Formula; Symmetry; System; Theory; Remark; Energy of formation [eV per atom]; experiment
LiAgB2C2; P-3m1; -; DFT (PBEsol); -; 0.02; -
AsSbSeTe2; -; sheet; DFT (PBE); -; -0.11; -
GeSi7C8; P3m1; -; DFT (PBE); -; -0.18; -
VIrSi2; Pmc2_1; -; MACE-MPA-0 (machine-learned potential); -; -0.37; -
In4Te2SeS; P3m1; -; optB86b-vdW; -; -0.38; -
ScInN2; R-3m; -; DFT (PBE); -; -0.78; -
TaNb2VO10; P-4; -; PW91; doubtful: it includes the strain energy of another functional's geometry; -2.65; -
Y2GaSn2Sb; Amm2; -; DFT (PBE); -; -0.56; -
Rb2VTe3O12; R-3m; -; PBE+U; -; -1.83; -
B2 CoAl; Pm-3m; -; DFT (PBE); -; -0.58; formation enthalpy = -26.4 kcal/mol (CsCl type)
ScBSb2; P3m1; -; MACE-MPA-0 (machine-learned potential); doubtful: it relaxed to a cell whose proportions differ from the given one's by over 8%; 0.10; -
HfTiMo2Si4; Pm; -; DFT (PBEsol); -; -0.55; -
IrNiSi4; R-3m; -; r2SCAN meta-GGA; doubtful: it includes the strain energy of another functional's geometry; -0.44; -
KMnPdF5; Imma; -; PBE+U; -; -2.48; -
Cs2FCl; R-3m; -; r2SCAN+D3(BJ); doubtful: it includes the strain energy of another functional's geometry; -2.57; -
Fe2Co5Cu3; P3m1; -; SevenNet-0 (machine-learned potential); -; 0.07; -
Cd2SeTe; C2/m; -; rev-vdW-DF2; -; -0.28; -
LaYSc2O6; Pm; -; SCAN; doubtful: it includes the strain energy of another functional's geometry; -3.78; -
GeS; F-43m; -; DFT (PBE); -; 0.05; GeS (orthorhombic, Pnma): formation enthalpy = -69 kJ/mol
TaV2MoSe6; R3; -; DFT (PBE); doubtful; -0.57; -
TiWZn6; P4/mmm; -; PET-OMat-S (machine-learned potential); -; -0.05; -
Na4SiCO6; C2; -; DFT (PBE); -; -1.89; -
GeSb2Se2Te2; I-4m2; -; SCAN; doubtful: it includes the strain energy of another functional's geometry; -0.04; -
PbSrRu2O6; Amm2; -; DFT-LDA; -; -1.82; -
GeTi2O6; C222; -; MACE-MPA-0+D3(BJ) (machine-learned potential); -; -2.66; -
Fe3TlTe3; P6_3/m; -; PW91; doubtful: it includes the strain energy of another functional's geometry; -0.13; -
BiNbSe4; Cmmm; -; MACE-MPA-0 (machine-learned potential); -; -0.36; -
SnSiO4; I4_1md; -; SevenNet-l3i5 (machine-learned potential); -; -1.99; -
Ge2N2O; Imm2; -; MACE-MPA-0 (machine-learned potential); -; -0.61; -
SrAl2B2O7; R32; -; PBE+D3(BJ); -; -2.83; -
RuMnPtNi; Pmmm; -; vdW-DF-cx; -; -0.06; -
Cr2SeTe; P-6m2; -; MACE-MPA-0 (machine-learned potential); -; -0.15; -